First-principles data

initially bare β-Si3N4(10-10), then modified (added HF: 0.8 per nm²), recoil ejection of NH from the surface, recoil: 9.198 eV to whole NH, direction: outward normal, N-Si bonds to surface: 2, depth of group's N below highest atom: 2.06 Å, cell: 1.32 nm², temperature: 0 K, one trajectory; r2SCAN molecular dynamics; peak restoring force F_max on NH 7.15 eV/Å; Δz(NH) at peak force 0.62 Å; angle between the NH velocity and the surface normal at the moment of escape 37 °; lateral kinetic energy of NH as it clears the surface 0.26 eV; rotation-vibration kinetic energy of the NH fragment as it breaks free of the surface 0.43 eV; Ek(slab) when the NH gets clear of the surface 1.14 eV